Simulation summary

compound  space group  case  functional  result
Mg2CdSe2Te  Cm  Zn dopant on a Cd site (Zn_Cd), 1 in every 6 substituted  DFT-r2SCAN  a-axis length 7.500 Å; unit-cell parameter b 13.05 Å; unit cell dimension c 7.068 Å; average distance from the dopant site to its 4 nearest neighbors 2.589 Å; change in average atomic volume -1.156 %
MgCd5S4Te2  P3m1  Br dopant on a Te site (Br_Te) (next to 4 Cd), 1 in every 8 substituted  DFT-r2SCAN  a-axis length 4.308 Å; unit cell dimension c 21.07 Å; average distance from the dopant site to its 4 nearest neighbors 2.920 Å; change in average atomic volume 0.349 %